Al4AsB2Sb5 (P3m1, No. 156) by r²SCAN (remark: without LO-TO splitting) → highest Γ-point phonon frequency 545 cm^-1
D019 Ir3W (P6_3/mmc, No. 194) by PBEsol (remark: without LO-TO splitting) → highest Γ-point phonon frequency 201 cm^-1